First-principles data

| compound | system | functional | remark | mean cation Bader charge q_Bader in cation plane 1 [e] | mean cation Bader charge q_Bader in cation plane 2 [e] | mean cation Bader charge q_Bader in cation plane 3 [e] | mean cation Bader charge q_Bader in cation plane 4 [e] | mean cation Bader charge q_Bader in cation plane 5 [e] | mean cation Bader charge q_Bader in cation plane 6 [e] |
|---|---|---|---|---|---|---|---|---|---|
| (0001)-oriented wurtzite-type Zn0.67Mg0.33O between W-terminated WN(0001) electrodes at zero bias | 8 cation planes thick, ordered alloy with zigzag chains of the rarer cation, NiAs-type WN strained to fit the film, single domain, planes counted from the interface that the polarization points away from | r2SCAN+rVV10 | not checked against measurements; an interface reacted | 1.02 | 1.40 | 1.40 | 1.40 | 1.40 | 1.40 |